First-principles data

When CoFeP metallic glass (atomic ratio Co:Fe:P = 48:38:14) is calculated with r²SCAN (remark: a learned potential made the glass), the volumetric mass density is 7.835 g/cm^3, the average coordination number is 12.4, the bond length (mean) is 2.536 Å and the formation energy per atom is -0.0636 eV per atom.

When FeCoP metallic glass (atomic ratio Fe:Co:P = 74:16:10) is calculated with r²SCAN (remark: a learned potential made the glass), the volumetric mass density is 7.543 g/cm^3, the average coordination number is 12.5, the bond length (mean) is 2.570 Å and the formation energy per atom is -0.0112 eV per atom.